Simulation summary

r²SCAN + T-matrix and Boltzmann transport gives Nb on Al's site in α-Al2O3 in R-3c (charge -1, 3 unpaired electrons, no free-carrier scattering, 1e20 defects/cm³, averaged over directions) (remark: this method missed its lab check on dopants that give free carriers; the defect's scattering is probably a little low; leaves out scattering by the defect's spin or reorientation) a decrease in the lattice contribution to the thermal conductivity at 300 K of 28 % and an extra thermal resistivity at T = 300 K of 10 m K/kW. rev-vdW-DF2 predicts that the band of the symmetric Si-Cl stretch of Cl bonded to Si (mixed with the Si-Si stretch of Si bonded to C, two Cl and Si; one mode per cell) at the reacting site after the step Si-H* + Si(nPr)Cl3 → Si-Si(nPr)Cl2* + HCl on H/Si(100)-(2×1) at 1 ML coverage (one H on each dimerized Si) (lateral cell size 1.2 nm²) (remark: the product may have lower forms) has a harm. freq. of 497 cm^-1. LAK on r²SCAN geometries predicts that an O atom (bonded to 2 In and 1 Ga; 2.68 Å from the defect) at interstitial H (charge -1; as a hydroxyl; nearest metals Zn at 2.4 Å, Zn at 2.6 Å, In at 2.7 Å, In at 2.7 Å and Zn at 2.8 Å) in a-InGaZnO (In:Ga:Zn = 2:1:3) (remark: such values missed their lab check; a learned potential made the glass; it may ionize in a larger cell; metals trap two of the electrons, and in HSE06 such forms are almost never as stable as charge +1; includes a lasting rearrangement of the glass) has a nuclear quadrupole coupling constant C_Q of ¹⁷O of 4.17 MHz. HSE06-D3(BJ)//r²SCAN+rVV10 predicts that the reaction SiH2Cl* + H* → SiH2* + HCl(g) (elimination from an adsorbed fragment; the group's Cl leaves with the other site's H) at two bonded surface atoms (Ge-SiH2Cl and Ge-H) on H-covered Ge(110) surface, apart from the reacting sites (1.36 nm² slab cell) (remark: not checked against measurements) has an activation energy barrier (Ea) of 2.30 eV.